Simulation summary

According to DFT-PBE, In<sub>2</sub>AlPSb<sub>2</sub> (space group No. 8) (+1.6% biaxial strain in the (001) plane) has a longest center-to-vertex distance in the P coordination polyhedron of 2.678 Å and an out-of-plane strain ε<sub>⊥</sub> for the (001) orientation of -1.426 %.

At the DFT-PBE level, Sr2CP2Cl2 (space group C2/m) (-2% biaxial strain in the (001) plane) shows a longest center-to-vertex distance in the P coordination polyhedron of 1.643 Å and an out-of-plane strain ε<sub>⊥</sub> for the (001) orientation of 2.416 %.

At the DFT-PBEsol level, In<sub>2</sub>PAs (space group No. 25) shows a longest center-to-vertex distance in the P coordination polyhedron of 2.563 Å.

At the DFT-PBEsol level, In<sub>4</sub>Ga<sub>2</sub>P<sub>3</sub>As<sub>3</sub> (space group No. 8) (-0.75% uniaxial strain along [001]) shows a longest center-to-vertex distance in the P coordination polyhedron of 2.553 Å and a mean strain normal to the load axis of 0.199 %.

According to rev-vdW-DF2, PbGePBr (space group No. 31) (+2% biaxial strain in the (010) plane) has a longest center-to-vertex distance in the P coordination polyhedron of 2.477 Å and an out-of-plane strain ε<sub>⊥</sub> for the (010) orientation of -1.391 %.

According to DFT-PBE, Cu<sub>3</sub>CoNi<sub>2</sub>P<sub>3</sub> (space group No. 38) (-1.5% biaxial strain in the (010) plane) has a longest center-to-vertex distance in the P coordination polyhedron of 2.523 Å.

At the DFT-PBEsol level, In<sub>6</sub>P<sub>5</sub>Sb (space group No. 8) (-0.5% uniaxial strain along [100]) shows a longest center-to-vertex distance in the P coordination polyhedron of 2.595 Å and a mean strain normal to the load axis of 0.174 %.

At the PBE+D3(BJ) level, Cu2SnP2Cl2 (space group Fmm2) (-1.2% uniaxial strain along [001]) shows a longest center-to-vertex distance in the P coordination polyhedron of 2.246 Å and a mean strain normal to the load axis of 0.264 %.

According to DFT-PBE, InGaAlP3 (space group Cm) (-1.5% uniaxial strain along [010]) has a longest center-to-vertex distance in the P coordination polyhedron of 2.575 Å and a mean strain normal to the load axis of 0.360 %.

At the rev-vdW-DF2 level, manganese thiophosphate (MnPS<sub>3</sub>) (space group No. 12) (+1% biaxial strain in the (001) plane) shows a longest center-to-vertex distance in the P coordination polyhedron of 2.206 Å and an out-of-plane strain ε<sub>⊥</sub> for the (001) orientation of -0.396 %.

According to DFT-PBEsol, Ga<sub>5</sub>P<sub>2</sub>As<sub>2</sub>Sb (space group No. 8) (+2% biaxial strain in the (001) plane) has a longest center-to-vertex distance in the P coordination polyhedron of 2.420 Å and an out-of-plane strain ε<sub>⊥</sub> for the (001) orientation of -1.428 %.

According to DFT-PBE, In<sub>4</sub>PAs<sub>3</sub> (space group No. 25) has a longest center-to-vertex distance in the P coordination polyhedron of 2.611 Å.

According to DFT-PBE, In<sub>2</sub>Ga<sub>2</sub>P<sub>3</sub>Sb (space group No. 38) (-0.8% uniaxial strain along [100]) has a longest center-to-vertex distance in the P coordination polyhedron of 2.594 Å and a mean strain normal to the load axis of 0.193 %.

At the DFT-PBE level, InGaPAs (space group Pmm2) (+0.5% biaxial strain in the (100) plane) shows a longest center-to-vertex distance in the P coordination polyhedron of 2.581 Å and an out-of-plane strain ε<sub>⊥</sub> for the (100) orientation of -0.282 %.

According to DFT-PBEsol, alpha-cristobalite gallium orthophosphate (-0.8% uniaxial strain along [010]) has a longest center-to-vertex distance in the P coordination polyhedron of 1.543 Å and a mean strain normal to the load axis of 0.174 %.

At the DFT-PBE level, In5P2As2Sb (space group Imm2) (-1.5% biaxial strain in the (001) plane) shows a longest center-to-vertex distance in the P coordination polyhedron of 2.610 Å and an out-of-plane strain ε<sub>⊥</sub> for the (001) orientation of 1.566 %.

At the DFT-PBEsol level, MnP-type iron(III) phosphide (space group No. 62) (+2% biaxial strain in the (010) plane) shows a longest center-to-vertex distance in the P coordination polyhedron of 2.604 Å and an out-of-plane strain ε<sub>⊥</sub> for the (010) orientation of -1.803 %.

According to DFT-PBEsol, Al<sub>3</sub>NP<sub>2</sub> (space group No. 21) has a longest center-to-vertex distance in the P coordination polyhedron of 2.361 Å.

At the DFT-PBE level, Sc5N4P (space group C2/m) (-0.5% uniaxial strain along [010]) shows a longest center-to-vertex distance in the P coordination polyhedron of 2.565 Å and a mean strain normal to the load axis of 0.151 %.

According to DFT-PBEsol, Na<sub>4</sub>TiP<sub>2</sub>O<sub>9</sub> (space group No. 67) (+1% uniaxial strain along [001]) has a longest center-to-vertex distance in the P coordination polyhedron of 1.577 Å and a mean strain normal to the load axis of -0.225 %.

According to DFT-PBE, Ga<sub>3</sub>P<sub>2</sub>N (space group No. 9) (-2.4% uniaxial strain along [010]) has a longest center-to-vertex distance in the P coordination polyhedron of 2.411 Å and a mean strain normal to the load axis of 0.576 %.

At the DFT-PBEsol level, Mg<sub>3</sub>PAs (space group No. 25) (+2% biaxial strain in the (001) plane) shows a longest center-to-vertex distance in the P coordination polyhedron of 2.669 Å and an out-of-plane strain ε<sub>⊥</sub> for the (001) orientation of -1.118 %.

At the DFT-PBEsol level, LaAsP<sub>2</sub> (space group No. 12) (+1.5% biaxial strain in the (010) plane) shows a longest center-to-vertex distance in the P coordination polyhedron of 2.420 Å and an out-of-plane strain ε<sub>⊥</sub> for the (010) orientation of -1.234 %.

According to DFT-PBE, Ta<sub>2</sub>Nb<sub>4</sub>AsP<sub>5</sub> (space group No. 8) (-1% uniaxial strain along [001]) has a longest center-to-vertex distance in the P coordination polyhedron of 2.563 Å and a mean strain normal to the load axis of 0.367 %.

At the DFT (r2SCAN) level, Nb<sub>3</sub>AsP<sub>2</sub> (space group No. 5) (+0.8% biaxial strain in the (001) plane) shows a longest center-to-vertex distance in the P coordination polyhedron of 2.602 Å and an out-of-plane strain ε<sub>⊥</sub> for the (001) orientation of -0.347 %.

At the DFT-PBE level, Al<sub>3</sub>InP<sub>4</sub> (space group No. 38) (+1.5% uniaxial strain along [100]) shows a longest center-to-vertex distance in the P coordination polyhedron of 2.539 Å and a mean strain normal to the load axis of -0.386 %.

According to DFT-PBEsol, InAl<sub>2</sub>GaPAs<sub>3</sub> (space group No. 6) (+0.5% biaxial strain in the (001) plane) has a longest center-to-vertex distance in the P coordination polyhedron of 2.548 Å and an out-of-plane strain ε<sub>⊥</sub> for the (001) orientation of -0.285 %.

According to DFT-PBEsol, Ga<sub>3</sub>PAs<sub>2</sub> (space group No. 25) (+1% biaxial strain in the (100) plane) has a longest center-to-vertex distance in the P coordination polyhedron of 2.388 Å and an out-of-plane strain ε<sub>⊥</sub> for the (100) orientation of -0.482 %.

According to DFT-PBEsol, In<sub>5</sub>N<sub>2</sub>P<sub>3</sub> (space group No. 44) (-2.25% uniaxial strain along [100]) has a longest center-to-vertex distance in the P coordination polyhedron of 2.551 Å and a mean strain normal to the load axis of 0.636 %.

According to DFT-PBE, Ga<sub>2</sub>AlPAs<sub>2</sub> (space group No. 44) (-0.5% biaxial strain in the (001) plane) has a longest center-to-vertex distance in the P coordination polyhedron of 2.399 Å and an out-of-plane strain ε<sub>⊥</sub> for the (001) orientation of 0.444 %.

According to DFT-PBE, InGa4P5 (space group Imm2) (+3% uniaxial strain along [100]) has a longest center-to-vertex distance in the P coordination polyhedron of 2.561 Å and a mean strain normal to the load axis of -0.659 %.

At the DFT-PBEsol level, TaNbP<sub>2</sub> (space group No. 25) (+0.5% uniaxial strain along [100]) shows a longest center-to-vertex distance in the P coordination polyhedron of 2.523 Å and a mean strain normal to the load axis of -0.132 %.